Computed values

cobalt (space group P63/mmc, #194), Ti on Co's site at the prismatic ⟨a⟩ edge dislocation, Burgers vector 1/3⟨11-20⟩, line along [0001], glide plane (1-100), one defect per 8.2 Å of line by RPBE => distance from Ti to its nearest atom (in the bulk) 2.56 Å, Löwdin charge of Ti (in the bulk) 0.12 e, Hirshfeld moment of Ti (in the bulk) 0.72 μB
extra Ti atom in porous organosilicate glass (SiCOH) with two methyl groups to three Si, charge +2, mean over cells' lowest sites by DFT-r2SCAN (remark: this method missed its lab check; the glass is a bond-switching model) => distance from Ti to its nearest atom 2.19 Å
interstitial Ti impurity in hydrogenated silicon carbonitride dielectric (amorphous SiCN:H, [H] = 39 at.%), charge +2, mean over cells' lowest sites by DFT-r2SCAN (remark: this method missed its lab check; the glass is a bond-switching model) => distance from Ti to its nearest atom 1.92 Å